Ni2CuAg5 (P2/m)
functional: LDA
remark: doubtful: it includes the strain energy of another functional's geometry
alloy formation enthalpy from the R-3m parent compounds NiCu3 and NiAg3: 59.49 meV/atom

VHf2S2Se4 (C2), lattice parameters set to SnHf2S2Se4 values
functional: HSE06
net magnetization: 0.11 μB/atom

MnP-type PtSi
functional: HISS
density of states within about 0.2 eV of the Fermi energy: 0.169 states/eV per atom

RuB (P63/mmc)
functional: r²SCAN
density of states within about 0.2 eV of the Fermi energy: 0.741 states/eV per atom
Fermi-surface average of vF: 4.013 10⁵ m/s